With AM05, we obtain for Fe6AlGa [P4/mmm] (1 + 1 superlattice) (remark: doubtful: it includes the strain energy of another functional's geometry) a heat of formation of -0.15 eV atom⁻¹.
With MACE-MPA-0 (machine-learned potential), we obtain for tetragonal Ni2Pd2GeSi [P4/mmm] (2/2 SL) a heat of formation of -0.40 eV atom⁻¹.
Calculations on tetragonal Zn4S2TeSe [I-4] (1/1 SL) with DFT-r2SCAN yield a heat of formation of -0.81 eV atom⁻¹.
In experiments on MoO3 (MoO3 type, Pnma), the formation enthalpy is -745.6 kJ/mol (298 K). Calculations on MoO3 [P63] with DFT-PBEsol yield a heat of formation of -1.93 eV atom⁻¹.
With PET-OMAD-S (machine-learned potential), we obtain for monoclinic Cu2AlInBr8 [C2] (2/2 SL) a heat of formation of -0.84 eV atom⁻¹.
With DFT-PBEsol, we obtain for tetragonal NiAgIn4 [P4/nbm] (1/1 SL) a heat of formation of -0.08 eV atom⁻¹.
Calculations on orthorhombic Sr2FeCuO4 [Amm2] (1/1 SL) with DFT-HSE06 (remark: doubtful: it includes the strain energy of another functional's geometry) yield a heat of formation of -1.95 eV atom⁻¹.
With DFT-PBEsol, we obtain for Si4N4SO [Cm] a heat of formation of -1.40 eV atom⁻¹.